Simulation summary

According to B3LYP-D4/C-PCM, the intermediate formed during Ga–O scission of the Ga2O3 model cluster GaF2(H2O)-OGa(OH)2(H2O) by aqueous H3PO4 (3 further explicit waters, etchant at 1 mol/L, a path on which the metal first binds the new group; at this point: with the bond whole and a new group other than water on the metal) has a Ga–O distance to the leaving group of 2.000 angstrom.